formula  space group  case  functional  conduction band minimum below the vacuum level [eV]
ordered In0.6Al0.4P0.2Sb0.8  R3m  (11-20) surface, d_slab = 4.4 Å  HSE  3.46
ordered Rb0.5Na0.5PbAs  P3m1  (11-20) surface, d_slab = 4.3 Å  HSE  1.85